Computed values

At the PET-OMat-S (machine-learned potential) level, tetragonal ordered K₀.₅Na₀.₅InSi [P4mm, #99] shows a formation energy of 0.04 eV per atom.

At the PET-MAD-S 1.6+D3(BJ) (machine-learned potential) level, tetragonal Cs₂SiCl₅I [I4mm, #107] shows a formation energy of -1.75 eV per atom.